iron gallium germanide (Fe6GaGe) (P4/mmm), silicon-on-germanium substitution, site fraction 1/4 by TASK → electronic DOS in a window of about ±0.4 eV centered on the Fermi energy 0.527 states/eV per atom, degree of spin polarisation around EF -29.99 %, net magnetic moment of the simulation cell (spin only) 62.59 μ_B, highest spin magnetic moment among all atomic sites 2.749 μ_B
intermetallic Mo3RuFe8 (P3m1), neutral iron vacancy (site 2 of 4), 36 atoms per supercell by r²SCAN (remark: doubtful) → electronic DOS in a window of about ±0.4 eV centered on the Fermi energy 0.845 states/eV per atom, degree of spin polarisation around EF -16.61 %, net magnetic moment of the simulation cell (spin only) 62.43 μ_B, highest spin magnetic moment among all atomic sites 2.925 μ_B
zirconium titanium tin telluride (Zr2TiSnTe8) (P2/m) by HSE12s → electronic DOS in a window of about ±0.4 eV centered on the Fermi energy 0.314 states/eV per atom
Co2GaGe (Fm-3m), neutral Ge-on-Co antisite, 32-atom cell by r2SCAN+rVV10 → electronic DOS in a window of about ±0.4 eV centered on the Fermi energy 0.309 states/eV per atom, degree of spin polarisation around EF 3.84 %, net magnetic moment of the simulation cell (spin only) 11.57 μ_B, highest spin magnetic moment among all atomic sites 0.902 μ_B
magnesium lanthanum silicide (Mg2LaSi2) (I4/mmm) by AM05 → electronic DOS in a window of about ±0.4 eV centered on the Fermi energy 0.444 states/eV per atom
Ta2Pd18In3Ga (I4/mmm) by HSE → electronic DOS in a window of about ±0.4 eV centered on the Fermi energy 0.205 states/eV per atom
magnesium titanium aluminum sulfide (Mg2Ti3AlS8) (R-3m) by GGA-PBEsol → electronic DOS in a window of about ±0.4 eV centered on the Fermi energy 0.560 states/eV per atom, degree of spin polarisation around EF 23.88 %, highest spin magnetic moment among all atomic sites 0.385 μ_B
nickel aluminum carbide (Ni9Al3C) (P4/mmm), lead-on-aluminum substitution (site 1 of 2), with 16.7% lead by vdW-DF-cx (remark: doubtful: the average over energy may be far from the value at the Fermi level itself, and can even change the other way) → electronic DOS in a window of about ±0.4 eV centered on the Fermi energy 0.598 states/eV per atom